Simulation summary

Compound	Symmetry	Case	measured	Functional	Bulk modulus [GPa]
CaZn3O4	P3m1	-	-	MACE-MPA-0 (machine-learned potential)	106
RuTi	Pm-3m	lattice parameters set to RuAl values	-	r2SCAN	326
simple cubic germanium	Pm-3m	-	Ge (Fd-3m): bulk modulus 77 GPa (298 K)	GFN1-xTB (tight binding)	100
germanium oxide (GeO2)	C2/m	lattice parameters set to TiO2 values	unstrained GeO2 (amorphous): bulk modulus 23.9 GPa	SevenNet-l3i5 (machine-learned potential)	45